Computed values

compound & case & method & remark & result \\
\hline
sublimation 1/2 In2(C5H10N)2(Me)4(s) → InC7H16N(g) (C5H10N has SMILES [NH-]C1CCCC1) & molecular crystal, space group P21, hypothetical packing copied from the Al analogue & rev-vdW-DF2 & this method missed its lab check on differences between like compounds; the real compound may be bridged, and far less volatile; this functional's sublimation energies depend on the pseudopotentials & static sublimation energy (no vibrations) 163.1 kJ/mol; sublimation enthalpy at 298 K 156.7 kJ/mol \\
sublimation 1/2 Nb2(C3H9NSi)2(NMe2)6(s) → NbC9H27N4Si(g) (C3H9NSi has SMILES C[Si](C)(C)[N-2]) & hypothetical molecular crystal isostructural with its tantalum counterpart, space group P$\bar{1}$, 6 formula units per primitive cell & rev-vdW-DF2 & this method missed its lab check on differences between like compounds; this functional's sublimation energies depend on the pseudopotentials & static sublimation energy (no vibrations) 120.4 kJ/mol; sublimation enthalpy at 298 K (estimated as the static energy minus 2RT) 115.4 kJ/mol \\